Calculated properties

## Cu2SnTe3 [Imm2], at 1 GPa
r2SCAN+D3(BJ) results
cell volume per atom: 27.7 Å^3/atom

## Ta5Cu [C2/m]
r²SCAN results
density: 15.49 g/cm^3
mean nearest-neighbour distance: 2.722 Å
a-axis lattice constant: 9.490 Å
lattice constant b: 2.895 Å
length of lattice vector c: 8.370 Å
conventional-cell β: 115.4 degrees

## Hf₂CoIr₂NiAl₂ [P4̄m2]
PBEsol+DMFT results
largest screened d-shell local moment in the paramagnetic phase: 0.728 μ_B
instantaneous d-shell moment (maximum over sites): 1.528 μ_B
quasi-particle mass in units of the bare band mass: 1.837

## MnCo₂In [Fm3̄m]
rSCAN results
formation energy: -0.01 eV per atom

## AgCuAlInTe₄ [I4̄]
PBEsol+U results
calculated minimum direct band gap: 0.277 eV

## In5BAlN7 [R3m]
r²SCAN results
remark: doubtful
effective mass of electrons: 0.35 mₑ

## C₈H₁₈N₂O₄ [C2/m]
rVV10 results
remark: doubtful
hole eff. mass (directional harmonic avg.): 4.154 mₑ

## Y2SeH4 [R-3m], on the lattice of La2SeH4
HSE results
calculated minimum direct band gap: 2.305 eV

## iron diboride (FeB₂) [P6/mmm]
GGA-PBEsol results
K_0: 308 GPa

## Co₂Pd₂Cu₃ [Imm2], +2% strain applied along the [100] axis
LDA results
N(E) within ~0.2 eV of E_F: 1.094 states/eV per atom
spin polarisation in the vicinity of the Fermi level: -71.36 %
largest atomic spin magnetic moment: 1.710 μ_B

## Ti3SiC [Cmcm]
r²SCAN results
Debye temperature from elastic wave velocities: 699.8 K

## Sr₂CoPd₃Ga₄ [P4̄m2]
PBEsol+SOC results
net spin moment: 0.01 μ_B/atom